Computed values

Crystal & Symmetry & System & Theory & Remark & Result \\
\hline
the aqueous reaction CH3C(O)OOH + H10Si5 (SMILES [SiH2]1[SiH2][SiH2][SiH2][SiH2]1) → CH3COOH + H10OSi5 (SMILES O1[SiH2][SiH2][SiH2][SiH2][SiH2]1) & - & undissociated molecules at 1 mol/L in pure water, no explicit solvent & ωB97M-V/C-PCM//B3LYP-D4 & checked against only a few measurements & Δ$_{r}$G(25 °C) -490.9 kJ mol⁻¹ \\
polar o-phase (Pca21) HfO$_{2}$ (111) film with 5 layers of metal ions and vacuum on both sides & - & polar axis ∥ c, 1×2 cell (90 Å²), OH⁻ adsorption on the (+) face and H⁺ adsorption on the (−) face, 3 each per cell & r2SCAN+rVV10 & not checked against measurements; sensitive to the arrangement of H & vacuum-level shift on going from the negatively to the positively polarised face 1.00 eV \\
second transition state in the aqueous cleavage of the B-N bond of B(NH2)(OH)-NHB(NH2)2 (a cluster model of boron nitride) by H3PO4 & - & 3 further explicit waters, etchant at 1 mol/L, associative path; at this point: 2 H transfers & B3LYP-D4/C-PCM & - & B–N distance to the leaving group 1.527 angstrom; unsigned wavenumber of the imaginary mode 504 1/cm \\
ZrSSe (Se-Zr-S from the bottom) on HfSe$_{2}$ bilayer with the top layer displaced halfway from the AbC AcB toward the AbC BaC stacking & - & stacking notation starts at the bottom, capitals mark anions, common in-plane lattice imposed on the layers & rev-vdW-DF2 & not checked against measurements; sensitive to the choice of valence shells & energy referenced to the AbC AcB stacking order 13.37 meV per unit cell; van der Waals gap (distance between facing atomic planes) 3.180 angstrom \\
rutile TiO2 & P42/mnm & Os on Ti's site, net spin 2 μB at charge 0 and 1 μB at charge -1 & DD-r2SCAN & depends on the cell's size; the host also self-traps holes; such values missed their lab check & photon energy of vertical emission on hole capture at charge -1, if radiative 2.17 eV; vertical photoionization energy for hole emission from charge state 0 3.38 eV \\
a-Ga-Zn-O (cation ratio Ga:Zn = 1:1) & - & H atom (neighbours Zn at 1.66 Å (which has 4 O), Zn at 1.69 Å (4 O); nearest O at 2.58 and 2.69 Å) at interstitial H (charge -1; as H on metal; nearest metals Zn at 1.7 Å, Zn at 1.7 Å, Ga at 3.1 Å, Ga at 3.2 Å and Ga at 3.4 Å) & r2SCAN & such values missed their lab check, which had only other elements; a learned potential made the glass; usually not the lowest form at this charge & ²H quadrupole coupling constant C_Q 0.081 MHz; EFG asymmetry parameter η 0.15 \\
GeO$_{2}$/Ge(001) interface with a nearby oxygen vacancy & - & in a-GeO$_{2}$ 0.9 Å from interface 2, at a site bound to 2 Ge, Fermi energy at the Ge valence-band edge, against the isolated O$_{2}$ molecule & HISS & one site in one model; not checked against measurements & E$_{form}$(q = +2) 5.11 eV; E$_{form}$(q = +1) 5.15 eV; E$_{form}$(q = 0) 3.38 eV; E$_{form}$(q = -1) 5.80 eV; E$_{form}$(q = -2) 6.77 eV \\
Br-passivated 2×1 Si(100) surface with each dimer atom capped by a single Br & - & one impact of a neutral 25 eV Br atom, incident at 0° to the surface normal, trajectory 0.93 Å from Br (height 2.1 Å above the top) and 0.70 Å from a top-level Si, 0 K slab, snapshot at peak projectile force & PBEsol on r2SCAN geometries & not checked against measurements; one trajectory, not a mean & potential energy U, with U = 0 for the slab at rest and the projectile infinitely far away 8.16 eV \\
amorphous In-Ga-Zn-O (In:Ga:Zn = 1:4:1) & - & O atom (bonded to 2 Ga and 1 Zn; 3.32 Å from the defect) at interstitial H (charge -1; as a hydroxyl; nearest metals Ga at 2.4 Å, In at 2.7 Å, Ga at 3.0 Å, Ga at 3.3 Å and Ga at 3.4 Å) & HSE06 on r2SCAN geometries & such values missed their lab check; a learned potential made the glass; metals trap two of the electrons, and in HSE06 such forms are almost never as stable as charge +1; includes a lasting rearrangement of the glass & ¹⁷O quadrupole coupling C_Q (eQV_zz/h) 4.92 MHz \\
bare Ru(0001) & - & band of the rock of CH3 bonded to N (the lower in wavenumber of 2 such; one mode per cell) at the reacting site after the step NMe2* → MeN=CH2* + H* (earlier: NMe2 is adsorbed alone), 1.0 nm² cell & r2SCAN+rVV10 & such values missed their lab check in r2SCAN+rVV10; the product may have lower forms & harm. freq. 1085 1/cm; harmonic wavenumber after deuteration (H → D) 824 1/cm \\
a single Bi adatom on Zn(0001) & - & - & PBEsol & the same calculation in r2SCAN+rVV10 missed its lab check on metal adatoms & ΔE$_{ads}$ from the free atom (negative = exothermic) -2.339 eV \\
Sb_4/β-Si$_{3}$N$_{4}$(10$\bar{1}$0) with surface NH$_{2}$ and NH densities of 4.5 and 4.5 nm⁻², respectively & - & minimum-energy configuration found, non-reacted with the surface & r2SCAN+rVV10 & this method missed its lab check & energy released per atom when isolated adatoms aggregate into the cluster (positive if exothermic) 2.03 eV; reaction energy for cluster(N) → cluster(N−1) + isolated adatom, all adsorbed 2.94 eV; E$_{b}$ = (E$_{slab}$ + n E$_{atom}$ − E$_{cluster}$/slab)/n 2.44 eV; fragmentation energy into adsorbed clusters of 2 and 2 atoms 2.55 eV \\